DFT results

β-Ga₂O₃ (010) surface without adsorbates, surface Ga atom (bonded to 3 O, and to Cl of the adsorbate; 0.1 Å above the adsorbate-free surface's top heavy atom; Ga-O 1.77 to 1.91 Å, Ga-adsorbate Cl 2.30 Å; one of 2 alike) beside reacted ZrCl4 (split into Cl3Zr (on Ga and O) and Cl (on Ga)), coverage = 0.73/nm2 by r2SCAN on r2SCAN+rVV10 geometries (remark: the surface is metastable, as it has a lower form; other products may be lower) -> net Bader charge of the gallium atom in the ground state 1.84 e, q_Bader(Ga) with the core hole (hole charge included) 2.19 e